DFT results

With r2SCAN, we obtain for Nb4CoNi in No. 97 a mean Bader charge (Nb) of 0.59 e, a mean Bader charge (Co) of -1.15 e and a mean Bader charge (Ni) of -1.21 e.